1. NbSiTa in I4/mmm, tetragonal: r2SCAN cell length a 3.754 Å, cell parameter along the c axis 14.20 Å, density 10.02 g/cm^3, mean NN distance 2.630 Å, average distance d_avg from Ta to the 8 nearest atoms 2.685 Å
2. C4Si3Ti in P3m1, trigonal: GFN1-xTB (tight binding) mean atomic volume 11.3 Å3/atom
3. HfI8Th in I-4m2, tetragonal: EV93 direction-averaged optical dielectric constant 5.992, static refractive index n(0) averaged over directions 2.448
4. MgScNO in Pmma: SevenNet-0 (machine-learned potential) Voigt–Reuss–Hill shear modulus 58.37 GPa, E_VRH 153.1 GPa, ν_H 0.311, longitudinal sound speed in the polycrystalline material 8.073 km s⁻¹, speed of sound (shear waves, polycrystal) 4.228 km s⁻¹, elastic Debye temperature θ_D 604.8 K
5. CdMg2Se6Zn3 in P3m1, trigonal, on the lattice of Mg2CdZn3S6: r2SCAN direction-averaged optical dielectric constant 5.574, static refractive index n(0) averaged over directions 2.361, n_e − n_o 0.005
6. CdAg in R-3m: LDA (VWN) out-of-plane (c-axis) ρλ product 9.290 10⁻¹⁶ Ω m²
7. CGeSiSn in Cc, monoclinic, at 5 GPa: r2SCAN mean atomic volume 17.1 Å3/atom
8. Al10NbTi in P312, trigonal: r2SCAN basal-plane ρ_e-ph at 300 K 65.91 uOhm cm, e-ph resistivity at 300 K (I ∥ c) 62.91 uOhm cm, λ 0.782, mean free path of electrons at 300 K 2.933 nm